DFT results

gaseous AgCl(PH3), name: chloro(phosphine)silver
functional: ωB97M-V//ωB97X-D3(BJ)
remark: not checked against measurements
vertical ionization energy: 9.42 eV
adiabatic ionization energy: 9.31 eV
vertical electron affinity: 0.07 eV
adiabatic electron affinity: 0.30 eV
anion vertical detachment energy: 0.91 eV

gaseous GeH2(NH2), name: amidodihydridogermanium
functional: r2SCAN-D4//ωB97X-D3(BJ)
remark: not checked against measurements
vertical ionization energy: 7.83 eV
adiabatic ionization energy: 6.97 eV
vertical electron affinity: 0.51 eV
adiabatic electron affinity: 1.29 eV
anion vertical detachment energy: 2.09 eV

gaseous ZnMe(CH2Ph), name: (benzyl)(methyl)zinc
functional: ωB97M-V//ωB97X-D3(BJ)
vertical ionization energy: 7.95 eV

gaseous IrO(OH), name: hydroxooxoiridium
functional: r2SCAN-D4//ωB97X-D3(BJ)
remark: not checked against measurements
vertical ionization energy: 9.66 eV
adiabatic ionization energy: 9.66 eV
vertical electron affinity: 1.22 eV
adiabatic electron affinity: 1.89 eV
anion vertical detachment energy: 2.20 eV

gaseous MeCN, name: acetonitrile
functional: CCSD(T)//ωB97X-D3(BJ)
vertical ionization energy: 12.59 eV
adiabatic ionization energy: 12.14 eV

gaseous GaHI2, name: hydridodiiodogallium
functional: r2SCAN-D4//ωB97X-D3(BJ)
remark: this method's mean absolute error is over its lab check's limit
vertical ionization energy: 9.19 eV

gaseous MoOCl(NEt2), name: chloro(diethylamido)oxomolybdenum
functional: PBE0-D3(BJ)//ωB97X-D3(BJ)
remark: not checked against measurements; a ground state's spin is unsure
vertical ionization energy: 7.78 eV
adiabatic ionization energy: 7.23 eV
vertical electron affinity: 0.92 eV
adiabatic electron affinity: 1.18 eV

gaseous Si(OMe)3(OtBu), name: (tert-butoxy)trimethoxysilane
functional: r2SCAN-D4//ωB97X-D3(BJ)
remark: not checked against measurements
vertical ionization energy: 9.12 eV
adiabatic ionization energy: 8.81 eV

gaseous MoF5(SMe), name: pentafluoro(methanethiolato)molybdenum
functional: r2SCAN-D4//ωB97X-D3(BJ)
remark: not checked against measurements
vertical ionization energy: 10.33 eV
adiabatic ionization energy: 9.50 eV
vertical electron affinity: 2.61 eV
adiabatic electron affinity: 3.49 eV
anion vertical detachment energy: 3.68 eV

gaseous GaMeI2, name: diiodo(methyl)gallium
functional: ωB97M-V//ωB97X-D3(BJ)
vertical ionization energy: 9.35 eV

gaseous C2H5Cl, name: chloroethane
functional: r2SCAN-D4//ωB97X-D3(BJ)
remark: this method's mean absolute error is over its lab check's limit
vertical ionization energy: 10.77 eV

gaseous CClBr2, name: dibromochloromethyl radical
functional: B2GP-PLYP-D3(BJ)//ωB97X-D3(BJ)
remark: not checked against measurements
vertical ionization energy: 8.17 eV
vertical electron affinity: 0.89 eV
adiabatic electron affinity: 2.16 eV
anion vertical detachment energy: 3.17 eV

gaseous Y(SH)3, name: tris(sulfanyl)yttrium
functional: r2SCAN-D4//ωB97X-D3(BJ)
remark: not checked against measurements
vertical ionization energy: 8.96 eV
adiabatic ionization energy: 8.52 eV
vertical electron affinity: 1.16 eV
adiabatic electron affinity: 1.40 eV
anion vertical detachment energy: 1.73 eV

gaseous SnMe2(CF3), name: dimethyl(trifluoromethyl)tin
functional: B2GP-PLYP-D3(BJ)//ωB97X-D3(BJ)
remark: not checked against measurements
vertical ionization energy: 8.10 eV
adiabatic ionization energy: 7.13 eV
vertical electron affinity: 1.64 eV
adiabatic electron affinity: 2.35 eV
anion vertical detachment energy: 2.81 eV

gaseous Al(iPr), name: isopropylaluminium
functional: B2GP-PLYP-D3(BJ)//ωB97X-D3(BJ)
vertical ionization energy: 7.30 eV
adiabatic ionization energy: 7.13 eV

gaseous ZrCpBr2, name: dibromo(cyclopentadienyl)zirconium
functional: ωB97M-V//ωB97X-D3(BJ)
remark: not checked against measurements
vertical ionization energy: 6.95 eV
adiabatic ionization energy: 6.89 eV

gaseous Zr(NH2)4, name: tetraamidozirconium
functional: PBE0-D3(BJ)//ωB97X-D3(BJ)
remark: not checked against measurements
vertical ionization energy: 8.48 eV
adiabatic ionization energy: 7.91 eV

gaseous SiCl(NMe2), name: chloro(dimethylamido)silicon
functional: CCSD(T)//ωB97X-D3(BJ)
remark: not checked against measurements
vertical ionization energy: 9.11 eV
adiabatic ionization energy: 8.60 eV
adiabatic electron affinity: 0.19 eV
anion vertical detachment energy: 1.13 eV

gaseous V(SH)3, name: tris(sulfanyl)vanadium
functional: B2GP-PLYP-D3(BJ)//ωB97X-D3(BJ)
remark: not checked against measurements
vertical ionization energy: 9.04 eV
vertical electron affinity: 1.86 eV
adiabatic electron affinity: 2.37 eV
anion vertical detachment energy: 2.73 eV

gaseous IrH(CO)4, name: tetracarbonylhydridoiridium
functional: r2SCAN-D4//ωB97X-D3(BJ)
remark: not checked against measurements
vertical ionization energy: 9.15 eV
adiabatic ionization energy: 8.38 eV
adiabatic electron affinity: 0.87 eV
anion vertical detachment energy: 1.98 eV

gaseous H2CN, name: methaniminyl radical
functional: ωB97M-V//ωB97X-D3(BJ)
remark: not checked against measurements
vertical ionization energy: 10.48 eV
adiabatic ionization energy (the cation is rearranged): 7.39 eV
vertical electron affinity: 0.34 eV
anion vertical detachment energy: 0.54 eV

gaseous IrH(CO)2, name: dicarbonylhydridoiridium
functional: r2SCAN-D4//ωB97X-D3(BJ)
remark: not checked against measurements
vertical ionization energy: 8.65 eV
adiabatic ionization energy: 8.36 eV
vertical electron affinity: 1.42 eV
adiabatic electron affinity: 1.83 eV
anion vertical detachment energy: 2.26 eV

gaseous InCl2(AsH3), name: (arsine)dichloroindium
functional: B2GP-PLYP-D3(BJ)//ωB97X-D3(BJ)
remark: not checked against measurements
vertical ionization energy: 8.12 eV
adiabatic ionization energy: 7.00 eV
vertical electron affinity: 2.22 eV
adiabatic electron affinity: 3.15 eV
anion vertical detachment energy: 3.78 eV

gaseous Mo(cod)(CO)4, name: tetracarbonyl(1,5-cyclooctadiene)molybdenum
functional: r2SCAN-D4//ωB97X-D3(BJ)
remark: not checked against measurements
vertical ionization energy: 7.39 eV
adiabatic ionization energy: 7.24 eV
adiabatic electron affinity: 0.40 eV
anion vertical detachment energy: 1.28 eV